With HSE06 hybrid DFT, we obtain for RbCdSbBr3Cl3 [P1] a calculated bandgap energy of 3.97 eV.
With BEEF-vdW, we obtain for Cd3Zn2Sn [P4/mmm] a calculated bandgap energy of 0.00 eV.
Calculations on Rb₂CuAuC₄ [Pmmm] (pressure: 1.5 GPa) with evGW@r²SCAN yield a calculated bandgap energy of 3.50 eV.
Calculations on anatase (TiO₂) with DFT-LDA yield a calculated bandgap energy of 2.05 eV. In the lab, TiO2 (I41/amd) shows a band gap of 3.2 eV (anatase, bulk).